First-principles data

## KTiS₂ [R3m, No. 160]
r²SCAN results
absolute value of the nuclear quadrupole coupling constant of titanium: 6.55 MHz
position of the highest-frequency peak in the titanium NQR spectrum: 1.40 MHz

## ScMnCu4In2 [P4/mmm]
r²SCAN results
absolute value of the nuclear quadrupole coupling constant of manganese: 6.80 MHz
position of the highest-frequency peak in the manganese NQR spectrum: 2.04 MHz
principal component of the electric field gradient at the copper site: -0.22 ×10²¹ V/m²
asymmetry parameter η of the Cu EFG tensor: 0.56
absolute value of the nuclear quadrupole coupling constant of copper: 1.15 MHz
position of the highest-frequency peak in the copper NQR spectrum: 0.604 MHz

## Mg₂Ni₂Sn [Immm, No. 71]
r²SCAN results
absolute value of the nuclear quadrupole coupling constant of nickel: 5.36 MHz
position of the highest-frequency peak in the nickel NQR spectrum: 2.79 MHz
principal component of the electric field gradient at the tin site: 25.0 ×10²¹ V/m²
asymmetry parameter η of the Sn EFG tensor: 0.68

## Rb2EuCl4 [I4/mmm]
r2SCAN+rVV10 results
absolute value of the nuclear quadrupole coupling constant of europium: 58.5 MHz
position of the highest-frequency peak in the europium NQR spectrum: 17.5 MHz

## NbZnGa [P4/nmm]
r²SCAN results
absolute value of the nuclear quadrupole coupling constant of zinc: 7.73 MHz
position of the highest-frequency peak in the zinc NQR spectrum: 2.32 MHz
principal component of the electric field gradient at the gallium site: 2.92 ×10²¹ V/m²
asymmetry parameter η of the Ga EFG tensor: 0.00
absolute value of the nuclear quadrupole coupling constant of gallium: 12.1 MHz
position of the highest-frequency peak in the gallium NQR spectrum: 6.04 MHz

## Cs₂ScGaS₄ [Fddd, No. 70]
r2SCAN+rVV10 results
absolute value of the nuclear quadrupole coupling constant of scandium: 9.69 MHz
position of the highest-frequency peak in the scandium NQR spectrum: 2.02 MHz
principal component of the electric field gradient at the gallium site: -2.56 ×10²¹ V/m²
asymmetry parameter η of the Ga EFG tensor: 0.25
absolute value of the nuclear quadrupole coupling constant of gallium: 10.6 MHz
position of the highest-frequency peak in the gallium NQR spectrum: 5.34 MHz

## KNiBr₃ [Pnma, No. 62]
r2SCAN+U+rVV10 results
absolute value of the nuclear quadrupole coupling constant of nickel: 11.8 MHz
position of the highest-frequency peak in the nickel NQR spectrum: 5.90 MHz

## ordered Hf₀.₅Ti₀.₅Al [P4/mmm, No. 123]
r²SCAN results
absolute value of the nuclear quadrupole coupling constant of titanium: 16.2 MHz
position of the highest-frequency peak in the titanium NQR spectrum: 3.47 MHz
principal component of the electric field gradient at the aluminum site: -2.46 ×10²¹ V/m²
asymmetry parameter η of the Al EFG tensor: 0.00
absolute value of the nuclear quadrupole coupling constant of aluminum: 8.73 MHz
position of the highest-frequency peak in the aluminum NQR spectrum: 2.62 MHz

## C₁₇H₁₃N₃OS [P2₁/m, No. 11]
r2SCAN+rVV10 results
absolute value of the nuclear quadrupole coupling constant of sulfur: 30.5 MHz
position of the highest-frequency peak in the sulfur NQR spectrum: 16.9 MHz

## SrCuAs [P63/mmc]
r²SCAN results
absolute value of the nuclear quadrupole coupling constant of copper: 57.5 MHz
position of the highest-frequency peak in the copper NQR spectrum: 28.8 MHz
principal component of the electric field gradient at the arsenic site: -4.30 ×10²¹ V/m²
asymmetry parameter η of the As EFG tensor: 0.00
absolute value of the nuclear quadrupole coupling constant of arsenic: 32.3 MHz
position of the highest-frequency peak in the arsenic NQR spectrum: 16.2 MHz

## CaSnO₂S [P4mm, No. 99]
r²SCAN results
absolute value of the nuclear quadrupole coupling constant of sulfur: 24.8 MHz
position of the highest-frequency peak in the sulfur NQR spectrum: 12.4 MHz

## LaScAg2Sn2 [P3m1]
r²SCAN results
absolute value of the nuclear quadrupole coupling constant of scandium: 3.36 MHz
position of the highest-frequency peak in the scandium NQR spectrum: 0.719 MHz

## Na3Ti2VSe6 [C2/m]
r²SCAN results
absolute value of the nuclear quadrupole coupling constant of vanadium: 3.88 MHz
position of the highest-frequency peak in the vanadium NQR spectrum: 0.829 MHz

## Ba₃Sr₃AuIn₂ [P-62m, No. 189]
r²SCAN results
absolute value of the nuclear quadrupole coupling constant of indium: 330 MHz
position of the highest-frequency peak in the indium NQR spectrum: 55.1 MHz

## EuRu₄B₄ [I4₁/acd, No. 142]
r²SCAN results
absolute value of the nuclear quadrupole coupling constant of boron: 0.378 MHz
position of the highest-frequency peak in the boron NQR spectrum: 0.207 MHz

## KGeF3 [P21/m]
r2SCAN+rVV10 results
absolute value of the nuclear quadrupole coupling constant of germanium: 93.5 MHz
position of the highest-frequency peak in the germanium NQR spectrum: 15.6 MHz

## CaLaZnSi3 [Fmmm]
r²SCAN results
absolute value of the nuclear quadrupole coupling constant of lanthanum: 8.82 MHz
position of the highest-frequency peak in the lanthanum NQR spectrum: 1.84 MHz
principal component of the electric field gradient at the zinc site: 3.20 ×10²¹ V/m²
asymmetry parameter η of the Zn EFG tensor: 0.32
absolute value of the nuclear quadrupole coupling constant of zinc: 9.44 MHz
position of the highest-frequency peak in the zinc NQR spectrum: 2.78 MHz

## CsKPdTe₂ [Imm2, No. 44]
r2SCAN+rVV10 results
absolute value of the nuclear quadrupole coupling constant of potassium: 1.91 MHz
position of the highest-frequency peak in the potassium NQR spectrum: 1.01 MHz
principal component of the electric field gradient at the tellurium site: -30.4 ×10²¹ V/m²
asymmetry parameter η of the Te EFG tensor: 0.00

## KCaBiF₆ [P-6, No. 174]
r²SCAN results
absolute value of the nuclear quadrupole coupling constant of calcium: 3.18 MHz
position of the highest-frequency peak in the calcium NQR spectrum: 0.682 MHz
principal component of the electric field gradient at the bismuth site: 2.76 ×10²¹ V/m²
asymmetry parameter η of the Bi EFG tensor: 0.00
absolute value of the nuclear quadrupole coupling constant of bismuth: 28.1 MHz
position of the highest-frequency peak in the bismuth NQR spectrum: 4.69 MHz

## CaScAuZn [P4mm, No. 99]
r²SCAN results
absolute value of the nuclear quadrupole coupling constant of scandium: 7.97 MHz
position of the highest-frequency peak in the scandium NQR spectrum: 1.71 MHz
principal component of the electric field gradient at the zinc site: 0.70 ×10²¹ V/m²
asymmetry parameter η of the Zn EFG tensor: 0.00
absolute value of the nuclear quadrupole coupling constant of zinc: 2.06 MHz
position of the highest-frequency peak in the zinc NQR spectrum: 0.617 MHz

## Cs₂MoI₅Br [I4mm, No. 107]
r2SCAN+U+rVV10 results
absolute value of the nuclear quadrupole coupling constant of molybdenum: 2.33 MHz
position of the highest-frequency peak in the molybdenum NQR spectrum: 0.700 MHz
principal component of the electric field gradient at the bromine site: 23.8 ×10²¹ V/m²
asymmetry parameter η of the Br EFG tensor: 0.00
absolute value of the nuclear quadrupole coupling constant of bromine: 178 MHz
position of the highest-frequency peak in the bromine NQR spectrum: 88.8 MHz

## Sr(OH)I [C2/m, No. 12]
r²SCAN results
absolute value of the nuclear quadrupole coupling constant of oxygen: 8.02 MHz
position of the highest-frequency peak in the oxygen NQR spectrum: 2.40 MHz
principal component of the electric field gradient at the hydrogen site: 4.47 ×10²¹ V/m²
asymmetry parameter η of the H EFG tensor: 0.01
absolute value of the nuclear quadrupole coupling constant of hydrogen: 0.309 MHz
position of the highest-frequency peak in the hydrogen NQR spectrum: 0.232 MHz

## Ba₂Pd₄ZnAs₃ [P-4m2, No. 115]
r²SCAN results
absolute value of the nuclear quadrupole coupling constant of zinc: 11.4 MHz
position of the highest-frequency peak in the zinc NQR spectrum: 3.43 MHz

## NaNbS₂ [P6₃/mmc, No. 194]
r²SCAN results
absolute value of the nuclear quadrupole coupling constant of niobium: 28.4 MHz
position of the highest-frequency peak in the niobium NQR spectrum: 4.74 MHz
principal component of the electric field gradient at the sulfur site: -1.67 ×10²¹ V/m²
asymmetry parameter η of the S EFG tensor: 0.00
absolute value of the nuclear quadrupole coupling constant of sulfur: 2.80 MHz
position of the highest-frequency peak in the sulfur NQR spectrum: 1.40 MHz